DFT results

Nb2Ni in I4/mcm, (101) surface, 11.4 Å film / r2SCAN+rVV10 / work function: 4.24 eV
Ga3PtY4 in P1 / r2SCAN / cell length a: 3.965 Å / b: 4.339 Å / lattice parameter c: 11.29 Å
TlSe-type TlInTe2 in I4/mcm, (101) surface, 10.8 Å film / HSE06 / calculated minimum direct band gap: 1.508 eV
GaCuMg4 in C2/c, (001) slab, 7.2 Å slab / SG4 / DOS near E_F (about ±0.2 eV): 0.428 states/eV per atom